Computed values

* pristine Cu(111) surface, reaction AlMe2(OiPr) → AlMe(OiPr)* + Me* (dissociative adsorption), 0.88 nm² slab cell: r2SCAN+rVV10 transition-state interatomic distance of the Al–C bond broken in the reaction 3.08 Å, lower bound on the size of the imaginary frequency along the reaction coordinate at the TS 36 1/cm